Calculated properties

crystal  space group  system  method  energy of substitution [eV]
magnesium fluoride  Pbcn  magnesium-site silver, 1 in every 8 substituted  HSE06  8.20